[r2SCAN+U] rhombohedral LaFeO3: per cent change in a-axis length for a unit-cell volume change of 1 per cent = 0.31, axial strain εc (%) at a volume strain of 1% = 0.39
[DFT-r2SCAN] Gd6BiO12 [#148]: per cent change in a-axis length for a unit-cell volume change of 1 per cent = 0.33, axial strain εc (%) at a volume strain of 1% = 0.34
[DFT-r2SCAN] Ga5P3Se3 [#25]: per cent change in a-axis length for a unit-cell volume change of 1 per cent = 0.30, percent change in lattice parameter b per 1% change in volume = 0.34, axial strain εc (%) at a volume strain of 1% = 0.36
[DFT-r2SCAN] CaSeO3 [#14]: per cent change in a-axis length for a unit-cell volume change of 1 per cent = 0.55, percent change in lattice parameter b per 1% change in volume = 0.19, axial strain εc (%) at a volume strain of 1% = 0.25
[DFT-r2SCAN] Hf2TiN [Immm]: per cent change in a-axis length for a unit-cell volume change of 1 per cent = 0.32, percent change in lattice parameter b per 1% change in volume = 0.27, axial strain εc (%) at a volume strain of 1% = 0.40
[DFT-r2SCAN] β-BiNbO4: per cent change in a-axis length for a unit-cell volume change of 1 per cent = 0.19, percent change in lattice parameter b per 1% change in volume = 0.30, axial strain εc (%) at a volume strain of 1% = 0.51
[DFT-r2SCAN] α-LiSiON: per cent change in a-axis length for a unit-cell volume change of 1 per cent = 0.28, percent change in lattice parameter b per 1% change in volume = 0.47, axial strain εc (%) at a volume strain of 1% = 0.25
[DFT-r2SCAN] hexagonal CuS: per cent change in a-axis length for a unit-cell volume change of 1 per cent = 0.30, axial strain εc (%) at a volume strain of 1% = 0.39
[DFT-r2SCAN] Ho2O2S [#164]: per cent change in a-axis length for a unit-cell volume change of 1 per cent = 0.32, axial strain εc (%) at a volume strain of 1% = 0.36
[DFT-r2SCAN] MgSn(BO3)2 [#148]: per cent change in a-axis length for a unit-cell volume change of 1 per cent = 0.23, axial strain εc (%) at a volume strain of 1% = 0.54
[DFT-r2SCAN] BaPr2ZnS5 [#140]: per cent change in a-axis length for a unit-cell volume change of 1 per cent = 0.35, axial strain εc (%) at a volume strain of 1% = 0.30
[r2SCAN+U] BaVOF4 [#43]: per cent change in a-axis length for a unit-cell volume change of 1 per cent = 0.38, percent change in lattice parameter b per 1% change in volume = 0.34, axial strain εc (%) at a volume strain of 1% = 0.28
[DFT-r2SCAN] LaRu2Al2B [#123]: per cent change in a-axis length for a unit-cell volume change of 1 per cent = 0.25, axial strain εc (%) at a volume strain of 1% = 0.49
[r2SCAN+U] BaV6O11 [#63]: per cent change in a-axis length for a unit-cell volume change of 1 per cent = 0.28, percent change in lattice parameter b per 1% change in volume = 0.29, axial strain εc (%) at a volume strain of 1% = 0.44
[DFT-r2SCAN] HfZr3O8 [P-1]: per cent change in a-axis length for a unit-cell volume change of 1 per cent = 0.42, percent change in lattice parameter b per 1% change in volume = 0.57, axial strain εc (%) at a volume strain of 1% = 0.05
[DFT-r2SCAN] Pt2Te [P63/mmc]: per cent change in a-axis length for a unit-cell volume change of 1 per cent = 0.35, axial strain εc (%) at a volume strain of 1% = 0.30
[DFT-r2SCAN] enargite-type Cu3PSe4: per cent change in a-axis length for a unit-cell volume change of 1 per cent = 0.38, percent change in lattice parameter b per 1% change in volume = 0.34, axial strain εc (%) at a volume strain of 1% = 0.29
[DFT-r2SCAN] Zr5Sn3P [#193]: per cent change in a-axis length for a unit-cell volume change of 1 per cent = 0.28, axial strain εc (%) at a volume strain of 1% = 0.44
[DFT-r2SCAN] IrSbS [Pca21]: per cent change in a-axis length for a unit-cell volume change of 1 per cent = 0.34, percent change in lattice parameter b per 1% change in volume = 0.32, axial strain εc (%) at a volume strain of 1% = 0.34
[DFT-r2SCAN] Ca3CrN3 [Cmcm]: per cent change in a-axis length for a unit-cell volume change of 1 per cent = 0.33, percent change in lattice parameter b per 1% change in volume = 0.35, axial strain εc (%) at a volume strain of 1% = 0.32
[DFT-r2SCAN] Hf7ZrO16 [I-4m2]: per cent change in a-axis length for a unit-cell volume change of 1 per cent = 0.24, axial strain εc (%) at a volume strain of 1% = 0.52
[DFT-r2SCAN] Mn3Co4Al [#139]: per cent change in a-axis length for a unit-cell volume change of 1 per cent = 0.32, axial strain εc (%) at a volume strain of 1% = 0.35
[DFT-r2SCAN] zeta-Nb2O5: per cent change in a-axis length for a unit-cell volume change of 1 per cent = 0.18, percent change in lattice parameter b per 1% change in volume = 0.31, axial strain εc (%) at a volume strain of 1% = 0.35
[r2SCAN+U] Ruddlesden-Popper La2CoO4 [#139]: per cent change in a-axis length for a unit-cell volume change of 1 per cent = 0.36, axial strain εc (%) at a volume strain of 1% = 0.28